Calculated properties

Calculations on triclinic ordered GeSe₀.₂₅S₀.₇₅ (P1̄) with r²SCAN+rVV10 yield a germanium phonon band centre of 134 cm-1, a selenium phonon band centre of 140 cm-1 and a sulfur phonon band centre of 227 cm-1.
Calculations on Cu2B2Se3S (C2) with DFT-r2SCAN yield a pressure coefficient of the highest-frequency mode of 7.5 cm-1/GPa, a Grüneisen parameter γi of the highest-wavenumber mode of 1.26, a lowest mode Grüneisen parameter γi, excluding modes below 50 cm-1 of -0.2 and a bulk modulus (K) of 103 GPa.